According to DFT (r2SCAN), PdZnLa₂O₆ (space group P2₁/c, No. 14) has a highest principal lattice thermal conductivity (LTC) at room temperature from an r2SCAN phonon BTE calculation of 4.30 W m-1 K-1.